Simulation summary

| crystal | space group | system | method | calculated band gap [eV] |
|---|---|---|---|---|
| Nb2AsP | Pmm2, No. 25 | - | hybrid DFT (HSE06) | 0.00 |
| InSb | - | (110) film, ~9 Å thick, outermost Sb replaced by As | DFT (LDA) | 0.66 |